Calculated properties

When cyclo[CH(O)CHCHCHCHCH] adsorbed on Mo(111) is calculated with rev-vdW-DF2, the net Bader charge of the adsorbate is -1.77 e, the adsorption-induced work function change at a coverage of one adsorbate per 1.2 nm² is -0.42 eV and the largest harmonic frequency of the adsorbed species is 3059 cm-1.
We ran r²SCAN on HSE06 geometries on a nitrogen-for-oxygen substitution complexed with the magnesium vacancy (N_{O}–V_{Mg}) in MgO (magnesium monoxide) (Fm-3m) (charge -2, spin 1/2, about C4v symmetry, nucleus: O with 6 Mg at 2.07 to 2.13 Å, 3.01 Å from the atom with the most spin, mean of 4 alike) (remark: in a test radical the isotropic part was over 25% off the all-electron value) and found that its ¹⁷O isotropic hyperfine coupling constant is 2.15 MHz and its electron–nuclear dipolar coupling constant T for ¹⁷O (A∥ = A_iso + 2T) is -0.14 MHz.
We ran ωB97X-D3(BJ) on gaseous Sn(CH2tBu)Cl3 (name: trichloro(neopentyl)tin) and found that its q_Hirshfeld(Sn) is 0.53 e, its Hirshfeld charge on the neopentyl ligand is 0.04 e and its partial charge per Cl atom (Hirshfeld) is -0.18 e.
We ran RPBE on PBEsol geometries on chromium replacing iridium at the pure edge (1/2)⟨110⟩ dislocation in Ir (iridium) (Fm-3m) (b = 1/2⟨110⟩, line direction ⟨112⟩, slip plane (111), defect spacing of 9.4 Å along the line) (remark: the same calculation in r2SCAN missed its lab check in other metals) and found that its binding energy to the dislocation (positive = attractive) is 0.24 eV.
We ran r2SCAN meta-GGA on a ruthenium-for-gallium substitution (Ru_{Ga}) in wurtzite gallium mononitride (net spin moment: 1 μB for charge +2, 0 μB for charge +1) (remark: such values missed their lab check) and found that its emission FWHM at 0 K for electron capture in charge state +2 is 0.39 eV.
When a free-standing (100) film of 6 cation layers cut from monoclinic (P21/c) HfO2 (with 1 × (O replaced by 2 Cl) on each face per 27 Å² cell) is calculated with r²SCAN+rVV10 (remark: not checked against measurements), the ⟨d(Cl–cation)⟩ for surface Cl bound to 1 cation is 2.36 Å, the average Bader charge q(Cl) at surface sites with 1 nearest-neighbour cation is -0.62 e, the average bond length of 2-fold coordinated surface Cl is 2.53 Å, the average Bader charge of surface Cl_2c is -0.65 e, the average bond length of 2-fold coordinated surface O is 1.93 Å and the average Bader charge of surface O_2c is -1.20 e.
When the gas-phase reaction Al(OiPr)3 + NH3 → Al(NH2)(OiPr)2 + iPrOH is calculated with transition-state theory on PBE0-D3(BJ) (remark: not checked against measurements; the saddle lies below the separated products; the reactants first form a complex; the barrier from the reactants' complex may be much higher), the log10 k_eff (s⁻¹) per molecule at 100 Pa co-reactant pressure and 200 °C is 5.1, the log10 k_eff (s⁻¹) per molecule at 100 Pa co-reactant pressure and 300 °C is 6.0 and the log10 k_eff (s⁻¹) per molecule at 100 Pa co-reactant pressure and 400 °C is 5.5.
When the gas-phase ion-pair formation e⁻ + ZrCl3(NEtMe) → ZrCl3⁻ + NEtMe⁺ (rearranged) + e⁻ is calculated with B2GP-PLYP-D3(BJ)//ωB97X-D3(BJ) (remark: not checked against measurements; a ground state's spin is unsure; spin-contaminated), the Eth (thermochemical, 0 K) is 7.90 eV.
We ran r²SCAN+rVV10 on copper cluster (5 atoms) on SiO₂ (α-cristobalite, (101) surface, 4.9 Si-H per nm²) (remark: this method missed its lab check; reactions weren't searched for, so a lower one may exist) and found that its energy of the surface-bond-breaking configuration relative to the lowest-energy intact configuration is -0.45 eV.
When gaseous OEt (name: ethoxyl radical) is calculated with binary-encounter-Bethe (BEB) theory on Hartree-Fock orbitals with an ωB97M-V threshold (remark: not checked against measurements; a structure keeps a stray imaginary mode), the electron-impact total ionization cross section (TICS) at 12 eV is 0.0712 Å², the electron-impact total ionization cross section (TICS) at 15 eV is 0.373 Å², the electron-impact total ionization cross section (TICS) at 20 eV is 1.58 Å², the electron-impact total ionization cross section (TICS) at 30 eV is 3.76 Å², the electron-impact total ionization cross section (TICS) at 50 eV is 5.83 Å² and the electron-impact total ionization cross section (TICS) at 70 eV is 6.44 Å².
When (Mg, Sn)-codoped w-AlN with Mg on 4.17% and Sn on 4.17% of cation sites (no applied stress, one SQS realization with cell contents Al₄₄Mg₂Sn₂N₄₈, uniformly poled (one domain)) is calculated with r2SCAN meta-GGA (remark: not checked against measurements), the piezoelectric tensor component e33 is 1.49 C/m², the piezoelectric tensor component e31 is -0.59 C/m², the piezoelectric tensor component e15 is -0.32 C/m² and the e31,eff of a substrate-clamped thin film is -1.02 C/m².
When an interstitial hydrogen atom complexed with an interstitial nitrogen atom (Hᵢ–Nᵢ) in 4H-carborundum (global-minimum configuration found for each charge state) is calculated with HSE06 hybrid DFT (remark: not checked against measurements), the formation energy relative to the unstrained crystal at -1.5% hydrostatic volume strain, charge +1, Fermi energy at the valence band edge is 261 meV, the formation energy relative to the unstrained crystal at +1.5% hydrostatic volume strain, charge +1, Fermi energy at the valence band edge is -252 meV, the formation energy at -2% (001) biaxial strain relative to the unstrained crystal, charge state +1, Fermi level at the valence band maximum is 754 meV, the formation energy at +2% (001) biaxial strain relative to the unstrained crystal, charge state +1, Fermi level at the valence band maximum is -532 meV, the E_form(ε = -1%) − E_form(ε = 0), uniaxial σ ∥ [100], q = +1, EF = EV, lowest-energy orientation is 115 meV and the E_form(ε = +1%) − E_form(ε = 0), uniaxial σ ∥ [100], q = +1, EF = EV, lowest-energy orientation is -131 meV.
When the gas-phase dissociation MoCp(CO) → MoCp + CO is calculated with PBE0-D3(BJ)//ωB97X-D3(BJ) (remark: not checked against measurements; a ground state's spin is unsure), the bond dissociation energy at 0 K is 2.35 eV.
When the V–Kr pair (neutral atoms, isolated) (lowest electronic state found, positive when Kr carries the partial positive charge) is calculated with scalar-relativistic r²SCAN, the dipole moment with the atoms 1.2 Å apart is -0.33 D, the dipole moment with the atoms 1.3 Å apart is -0.40 D, the dipole moment with the atoms 1.4 Å apart is -0.46 D, the dipole moment with the atoms 1.5 Å apart is -0.21 D, the dipole moment with the atoms 1.6 Å apart is 0.11 D and the dipole moment with the atoms 1.8 Å apart is 0.83 D.
We ran r²SCAN + Boltzmann transport with a constant mean free path on YZn₅ (P6/mmm) (cell and coordinates from the r²SCAN meta-GGA) (remark: not checked against measurements) and found that its orbital MR (B ⊥ I, Bλ = 100 T nm, three-axis average) is 2.3 %, its orbital MR (B ⊥ I, Bλ = 1000 T nm, three-axis average) is 48 %, its longitudinal orbital MR ratio [ρ(B) − ρ(0)]/ρ(0) at Bℓ = 100 T nm, three-axis mean is 1.1 % and its longitudinal orbital MR ratio [ρ(B) − ρ(0)]/ρ(0) at Bℓ = 1000 T nm, three-axis mean is 19 %.
We ran transition-state theory on r²SCAN+rVV10 (no better than guessing on published processes) on the initial uptake of tricarbonyl(cycloheptatriene)molybdenum after the inhibitor aniline (100 Pa; a full layer wherever it stays) on bare W(110) versus amorphous Si3N4 with 4.3 NH2 and 4.3 NH per nm² (precursor at 10 Pa) (remark: this method missed its lab check on sticking probabilities; first steps on ideal surfaces, not a film's selectivity; one patch of a glass that a learned potential made; the slab has a lower form; this approach missed its lab check on selectivity; uptake on W(110) may be too high) and found that its log10 of the uptake rate ratio of W(110) to Si₃N₄ at 150 °C is 13.5, its log10 of the uptake rate ratio of W(110) to Si₃N₄ at 250 °C is 12.0 and its log10 of the uptake rate ratio of W(110) to Si₃N₄ at 350 °C is 11.0.